DFT results

Task: estimate the HSE06 result for O-deficient site (V_O) with added H close to the a-Al₂O₃/a-SiO₂ interface (at a depth of 2.6 Å in amorphous Al₂O₃ from interface 1) (remark: one site in one model).
Answer: net spin moment (charge state 0) 1 μB, length of the H atom's shortest bond, to Al (charge state 0) 1.602 Å, intrinsic atomic orbital (IAO) charge of the H atom (charge state 0) -0.23 e and largest Hirshfeld spin of one atom, on Al (charge state 0) 0.54 μB

Task: estimate the transition-state theory on PBEsol with r2SCAN+rVV10's prefactor result for a lone Sb adatom on stepped Cu(111) at the B step (triangular microfacet) (remark: the same calculation in r2SCAN+rVV10 missed its lab check on barriers).
Answer: rate per path of hopping along the step's foot (25 °C) 760000 s⁻¹, rate per path of hopping along the step's foot (100 °C) 1.4e+07 s⁻¹, rate per path of hopping along the step's foot (250 °C) 4.1e+08 s⁻¹ and rate per path of hopping along the step's foot (400 °C) 2.6e+09 s⁻¹

Task: estimate the r2SCAN result for a Ga atom (neighbours O at 1.78, 1.82 and 1.85 Å; H at 1.66 Å; nearest metal Zn at 2.75 Å; 1.66 Å from the defect) at an O vacancy holding one H (charge +1; as H on metal; the missing O was bonded to 2 Ga and 1 Zn; nearest metals Ga at 1.8 Å, Ga at 1.9 Å, Zn at 2.6 Å, Zn at 2.9 Å and Ga at 3.3 Å) in amorphous Ga-Zn oxide (Ga:Zn = 1:1) (remark: not checked against measurements; a learned potential made the glass; without the cell's charged background, about 0.2 eV higher per unit of positive charge; with the core hole its sign may differ).
Answer: initial-state Ga 1s binding-energy shift (relative to its element's mean in the defect-free film) -0.01 eV and initial-state Ga 1s binding-energy shift (relative to the same atom without the defect) 0.16 eV

Q: What does rev-vdW-DF2//r2SCAN+rVV10 give for the reaction Ta(NtBu)(NEt2)3 → Ta(NtBu)(NEt2)2* + NEt2* (dissociative adsorption) on bare α-Al2O3(0001) (1.37 nm² supercell) (remark: r2SCAN+rVV10 missed its lab check on barriers)?
A: The activation barrier (from the adsorbed state) is 0.62 eV, the transition-state energy (relative to the separated reactants) is -3.15 eV and the reverse barrier is 0.09 eV.

Q: What does PBEsol on HSE06 geometries give for the Si_Zr–Si_Zr complex in monoclinic ZrO₂ (P2₁/c) (charge -1, spin 1/2, about C1 symmetry, nucleus: Zr with 7 O at 2.08 to 2.46 Å, with the most spin) (remark: hardly checked against measurements for such a metal; this charge is never the stable one; much of the isotropic part may be the PAW potential's error; the isotropic part is numerically unsure by about 3 MHz; the orbital term is left out, and may be large; the isotropic part lacks core polarization)?
A: The isotropic ⁹¹Zr hyperfine coupling a is 35.5 MHz.

Task: estimate the r2SCAN+rVV10 result for the reaction O-H* + ZrI4 → O-ZrI3* + HI (first ligand exchange) on hydroxylated monoclinic HfO₂ (1̄11) with terminal and bridging OH densities of 2.3 and 2.3 nm⁻² respectively (1.31 nm² supercell) (remark: other bonds change too).
Answer: highest occupied level of the slab (after the step, with any gaseous product gone, relative to vacuum) -6.73 eV, lowest unoccupied level of the slab (after the step, with any gaseous product gone, relative to vacuum) -3.66 eV and change in the cell's outward dipole (after the step, with any gaseous product gone, from the surface before the step) -0.50 e Å

Q: What does r2SCAN + T-matrix and Boltzmann transport give for a Mn_Zn center in ZnInGaO₄ (R3m) (ordered host, defect charge +1, spin moment 4 μ_B per defect, carrier scattering of phonons omitted, defect density 1E20/cm³, direction-averaged) (remark: this method missed its lab check on dopants that give free carriers; leaves out scattering by the defect's spin or reorientation; the real, disordered material conducts heat much less well)?
A: The lattice thermal conductivity at 300 K (with only the defect's mass change) is 23.8 W/(m K).

Q: What does rev-vdW-DF2 with HSE06 band edges give for a Bᵢ center in InAl₃As₄ (P4̄3m) (atomically ordered alloy, each species in equilibrium with its pure elemental phase) (remark: a lower state may be missing; not checked against measurements)?
A: The formation energy with Fermi level in mid gap is 3.70 eV and the most stable charge with Fermi level in mid gap is 1 e.

Task: estimate the rev-vdW-DF2 result for the reaction SiH4* + I* → SiH3* + HI* on Si-terminated tetragonal MoSi2(112) precovered with 5.6 I per nm² (1.24 nm² cell) (remark: not checked against measurements; the surface itself rearranges; the layer rearranges into a higher form than its reference, and a lower one may exist; the search may have missed a lower arrangement of the layer).
Answer: reaction energy (each species adsorbed separately) 0.46 eV

Task: estimate the DD-PBE0 on HSE06 geometries result for the V_Y–Hᵢ complex in cubic Y₂O₃ (charge -1, spin 1/2, on the Y site with 6 O at a mean 2.28 Å, about C1 symmetry, nucleus: O with 3 Y at 2.15 to 2.19 Å, 3.25 Å from the atom with the most spin, mean of 2 alike) (remark: this charge is never the stable one).
Answer: isotropic ¹⁷O hyperfine coupling a -2.71 MHz, axial ¹⁷O hyperfine coupling b (A∥ = a + 2b) -3.12 MHz, quadrupole coupling eQVzz/h of ¹⁷O -1.44 MHz and net spin on the atom (in its Voronoi cell) 0.017 electrons

Task: estimate the r2SCAN result for Cu_i near the SiO₂/Si₃N₄ interface (0.5 Å into the amorphous SiO2 from interface 2, bonded to 2 N + 2 O at charge +2, bonded to 1 N + 1 O + 2 Si at charge -1, Fermi level at the VBM of amorphous Si3N4, against fcc Cu) (remark: one site in one model; its depth differs with its charge; not checked against measurements).
Answer: formation energy (charge +1) 0.86 eV

Q: What does r2SCAN ΔSCF on HSE06 geometries give for an added F atom (bonded to 2 Hf at 2.04 to 2.11 Å with an angle of 131°; 2.4 Å into the amorphous HfO2 from the interface) at an O vacancy with added 2 F (charge 0; 0.8 Å into the amorphous HfO2 from the interface) in a stack of amorphous HfO2 on amorphous InGaZnO4 (remark: atoms' shifts narrowly missed their lab check; one small model of the interface; includes a wider rearrangement of the stack; atoms move off their sites)?
A: The core-level F 1s binding energy (on a scale that puts the mean O 1s line of the amorphous HfO2 at 531 eV, calibrated to one measured line of each element) is 685.87 eV.